LDA gives the neutral V_Si defect (site 3 of 9) in Sn₂GeSi₉ in P3m1 (supercell of 48 atoms) an electronic DOS in a window of about ±0.4 eV centered on the Fermi energy of 0.184 states/eV per atom.
PBEsol gives a (112̄0) slab of VFeSb in P6₃/mmc (d_slab = 4.3 Å) (remark: doubtful) an electronic DOS in a window of about ±0.2 eV centered on the Fermi energy of 1.140 states/eV per atom, a spin polarization P close to the Fermi level of -16.60 % and a highest spin magnetic moment among all atomic sites of 2.012 μ_B.
r2SCAN+D3(BJ) gives Rh substituting for Hf in HfS3 in P21/m (1 in 8) a lattice constant a of 5.020 angstrom, a cell parameter along the b axis of 3.620 angstrom, a lattice parameter c of 9.103 angstrom, a ⟨dNN⟩ (dopant site, 8-fold coordination) of 2.678 angstrom and an atomic volume change ΔΩ/Ω0 of 0.884 %.
r2SCAN+rVV10 predicts that a (110) slab of Ni₄AgAl₅ in P4/mmm (d_slab = 6.1 Å) has a work function Φ of 4.81 eV.
r2SCAN gives the Ga_Zn defect in SrCa₂Zn₂ in P4/mbm (1/12 substitution) a ΔE_sub of -0.44 eV.
PBEsol predicts that Co₂Pd in P6̄2m has a lattice constant a of 4.488 angstrom, a lattice parameter c of 4.121 angstrom, a density ρ of 10.36 g cm⁻³, a mean distance to the closest neighbouring atom of 2.517 angstrom and a shortest interatomic distance of 2.486 angstrom.
HSE06 predicts that the (010) surface of Ni3AgSn2Bi in Cm (8.3 Å film) has a work function Φ of 4.41 eV.
N12-SX predicts that the (10-10) surface of KScSe2 in P-3m1 (13.6 Å film) (remark: doubtful: it includes the strain energy of another functional's geometry) has a surface energy per unit area of 0.41 J m⁻².
HSE06 predicts that Sc₅In₃N₈ in P4mm has a calculated largest Eg near the Fermi energy of 1.187 eV and a calculated HOMO-LUMO gap of 1.187 eV.
PBEsol predicts that a (110) film of CaCuBi (thickness ≈ 9 Å) has a lattice constant a of 4.651 angstrom, a cell parameter along the b axis of 6.578 angstrom, a mean distance to the closest neighbouring atom of 2.766 angstrom and a thickness d from the bottommost to the topmost atom of 7.159 angstrom.
PBEsol predicts that Cs₄HgP₂ in R3̄m (remark: without LO-TO splitting) has a top zone-centre optical mode of 320 cm^-1.
HSE06 predicts that a (001) slab of MgS₂ in Pa3̄ (d_slab = 15.2 Å) has a mean distance to the closest neighbouring atom of 2.232 angstrom, a film thickness measured between the outermost atomic centers of 13.54 angstrom and a shortest interatomic distance of 2.069 angstrom.
PET-OMat-S (machine-learned potential) predicts that a (001) slab of monoclinic MgWO₄ (d_slab = 4.9 Å) has a surface energy per unit area of 0.99 J m⁻².
PBEsol predicts that a (110) film of MgNbCo₂ (~9 Å thick, outermost Co replaced by Ir) has a mean distance to the closest neighbouring atom of 2.565 angstrom, a thickness d from the bottommost to the topmost atom of 7.547 angstrom and a distance from a substituent to the closest unsubstituted atom of the slab of 2.567 angstrom.
r2SCAN+SOC gives a (100) slab of Pd₂Au₂Bi in P4/mbm (d_slab = 14.5 Å) a work function Φ of 4.79 eV.
optB86b-vdW gives YCo2SiP in I4mm an electronic DOS in a window of about ±0.4 eV centered on the Fermi energy of 0.680 states/eV per atom, a spin polarization P close to the Fermi level of 8.34 % and a highest spin magnetic moment among all atomic sites of 0.213 μ_B.
HSE06 predicts that a (100) slab of BeZn₃Te₄ in I4̄2m (d_slab = 11.9 Å) has a surface energy per unit area of 0.84 J m⁻².
r2SCAN+D3(BJ)-ATM predicts that S substituting for N in Na5MoNO4 in Cmcm (1 in 4) (remark: doubtful: it includes the strain energy of another functional's geometry) has a ΔE_sub of -0.33 eV.
r2SCAN predicts that a (100) slab of TiMo in Pmmn (d_slab = 4.4 Å) has a work function Φ of 4.43 eV.
r2SCAN+rVV10 gives the Sb_Pt defect (site 1 of 2) in TiSn₂Pt₂Se₁₀ in P3m1 (1/6 substitution) a ΔE_sub of 0.89 eV.
HSE06 predicts that the (100) surface of La6ZnIn in I4/mmm (10.6 Å film) has an electronic DOS in a window of about ±0.2 eV centered on the Fermi energy of 0.880 states/eV per atom.
r2SCAN+SOC gives the Si_In defect in Ir₃InAl₂ in P4/mmm (1/4 substitution) (remark: doubtful) an electronic DOS in a window of about ±0.4 eV centered on the Fermi energy of 0.227 states/eV per atom.
r2SCAN+D3(BJ)-ATM gives the Bi_Ga defect in corundum-type Ga₂O₃ (1/16 substitution) a calculated largest Eg near the Fermi energy of 2.203 eV and a calculated HOMO-LUMO gap of 2.203 eV. As measured, undoped Ga2O3 (α, corundum, R-3c) has a band gap of 5.1 eV.
PBEsol gives AlGaTe₅ in I4̄ a speed of sound (longitudinal, polycrystalline) of 2.911 km/s, a polycrystalline transverse sound velocity of 1.850 km/s and a Debye temperature ΘD from the average sound velocity of 194.2 K.
SevenNet-0 (machine-learned potential) gives Lu₂Ge₂O₇ in C2/m a Voigt–Reuss–Hill shear modulus of 52.29 GPa, a VRH-averaged elastic modulus E of 139.2 GPa, a largest normal-mode wavenumber at the simulation cell's Brillouin-zone center of 935.2 cm^-1, a Voigt-Reuss-Hill Poisson ratio ν_VRH of 0.331, a speed of sound (longitudinal, polycrystalline) of 5.586 km/s and a polycrystalline transverse sound velocity of 2.805 km/s.
LDA gives the As_S defect in Cu₂GeS₂Te in Imm2 (1/10 substitution) (remark: doubtful: it includes the strain energy of another functional's geometry) a ΔE_sub of 1.57 eV.
MACE-MPA-0 (machine-learned potential) predicts that the (100) surface of Fe7Ir in I4/mmm (4.0 Å film) has a surface energy per unit area of 2.21 J m⁻².
PET-OMat-S (machine-learned potential) predicts that IrPt₄Ni₅ in P4/mmm has a bulk modulus B of 221 GPa.
r2SCAN+SOC predicts that a (110) slab of CuZnBi in F4̄3m (d_slab = 8.7 Å) has a work function Φ of 3.75 eV.
r2SCAN+SOC gives the Sn_Hf defect (15-fold site) in Hf₃Se in Cmcm (1/18 substitution) an electronic DOS in a window of about ±0.4 eV centered on the Fermi energy of 0.603 states/eV per atom.
MS0 gives Cr₄AgZnTe₄Se₄ in Imm2 an electronic DOS in a window of about ±0.4 eV centered on the Fermi energy of 0.244 states/eV per atom, a spin polarization P close to the Fermi level of 27.62 % and a highest spin magnetic moment among all atomic sites of 3.062 μ_B.
r2SCAN+D4 predicts that the Se_Br defect in CaHSBr in P6₃mc (1/18 substitution) has a calculated largest Eg near the Fermi energy of 3.260 eV and a calculated HOMO-LUMO gap of 0.973 eV.